formula & case & method & remark & result \\
\hline
the reaction Mo((CH3)3CNH)(NH3)* → Mo(NH3)* + (CH3)3CNH* on Mo/N-terminated β-Mo2N(001) & - & r2SCAN+rVV10//rev-vdW-DF2 & the same calculation in rev-vdW-DF2 missed its lab check & transition-state energy relative to the adsorbed reactant 0.69 eV \\
the aqueous equilibrium [Ni(H2O)6]²⁺ + S2O3²⁻ ⇌ [Ni(S2O3)(H2O)5] + H2O & ligand, in any protonation state: thiosulfate & PBE0-D3(BJ)/SMD//B3LYP-D4 with no outer waters & the same calculation in ωB97M-V/SMD missed its lab check; the method's mean absolute error on like measurements is 8.8 log units & log K for binding at 25 °C 13.6 \\